Simulation summary

Crystal & Symmetry & Theory & Remark & Energy of formation [eV per atom] & experiment \\
\hline
Sr3ZnIn2 & P4/mmm, no. 123 & HSE & - & -0.35 & - \\
MgTaRh2 & P4/mmm & r²SCAN & - & -0.59 & - \\
NiAs-type titanium monosulphide & - & SCAN+rVV10 & - & -1.65 & formation enthalpy -271.96 kJ/mol (NiAs type, 298 K) \\
Pb3HgSe2Te2 & R3m & r²SCAN & - & -0.44 & - \\
Mo2PtNi & P4/mmm, no. 123 & r2SCAN+rVV10 & - & -0.13 & - \\
Cs2CuPbF6 & Fm-3m, no. 225 & GGA-PBEsol & - & -2.26 & - \\
Nb4C2SnS & P-6m2, no. 187 & r²SCAN & - & -0.76 & - \\
Na2GeBr2Cl2 & Cmmm & PET-OMat-S (machine-learned potential) & - & -1.42 & - \\
In5Sn & Cmmm, no. 65 & MACE-MPA-0 (machine-learned potential) & doubtful: it relaxed to a cell whose proportions differ from the given one's by over 8% & 0.01 & - \\
zinc tin antimonide (ZnSnSb2) & I-42d, no. 122 & LDA & - & -0.03 & - \\
Ga5AlN6 & P3m1, no. 156 & PET-OMAD-S+D3(BJ) (machine-learned potential) & - & -0.82 & - \\
Cu2SnSTe2 & Cmc21, no. 36 & r²SCAN & - & -0.22 & - \\